formula & symmetry & system & theory & remark & result \\
\hline
Hf1 O8 Ti1 Zr2 & Pm & +3.6% axial strain in the [100] direction & GGA-PBEsol & - & mean electron effective mass 1.11 m_e \\
CuAu-ordered Ga$_{0.5}$Al$_{0.5}$As & - & uniaxial ε_[001] = +2%, ε$_{⊥}$ = 0 & PET-OMat-S (machine-learned potential) & without LO-TO splitting & highest zone-center phonon frequency 352 cm-1 \\
YScAl2N4 & Pmm2 & -4.5% uniaxial strain along [100] & PET-OMAD-S (machine-learned potential) & - & energy relative to the unstrained cell 30.79 meV/atom; uniaxial stress, positive in tension -21.16 GPa \\
Cd4Mg2S5Te & P3m1 & - & LDA+U & doubtful: the gap is so narrow that the bands may be crossed or inverted & computed band gap 0.09 eV \\
Hf1 S2 Se2 Sn1 & - & sheet, uniaxial strain of +1% parallel to the shortest primitive vector & GGA-PBEsol & - & energy relative to the unstrained cell 0.741 meV/atom; uniaxial stress, positive in tension 0.655 N/m \\
Ca4 Fe1 O8 V1 & Cmmm & - & PBE+U & - & largest spin moment on one atom 4.260 μB \\
Cd1 Hg1 S4 Zn2 & P3m1 & under 8 GPa & GGA-PBE & - & volume 20.9 Å³/atom \\
Ag2 Al1 Cu1 & P3m1 & - & GGA-PBE & - & density of states within about 0.2 eV of the Fermi level 0.208 states/eV per atom; mean Fermi velocity 10.29 10⁵ m/s \\
Hf1 S4 V1 & P$\bar{4}$m2 & - & vdW-DF & - & volume 19.9 Å³/atom \\
glaserite-type K$_{3}$NaSe$_{2}$O$_{8}$ & - & uniaxial ε_[1$\bar{1}$00] = +3%, ε$_{⊥}$ = 0 & r²SCAN & - & mean electron effective mass 0.56 m_e \\
Cd1 Cl2 & - & sheet & r²SCAN & - & ionization energy 8.37 eV \\
tetragonal BiOCl & P4/nmm & - & r2SCAN+D3(BJ) & - & hole mass (harmonic mean over directions) 1.075 m_e \\
ordered Sc$_{0.6}$Ga$_{0.4}$N & I4/mmm & ε$_{biax}$ = -1.2% in the (001) plane & PET-OMat-S+D3(BJ) (machine-learned potential) & - & energy relative to the unstrained cell 3.899 meV/atom; mean in-plane stress, positive in tension -5.021 GPa \\
PdCo3 & Pm-3m & - & GGA-PBE & - & bulk modulus 189 GPa \\
Zn2InAl3O8 & Cm & - & PBEsol+D3(BJ) & - & mean electron effective mass 0.29 m_e \\
cubic PbTiO$_{3}$ & - & starting symmetry: Pmmm & GGA-PBEsol & - & energy relative to the P4mm structure 17.95 meV/atom \\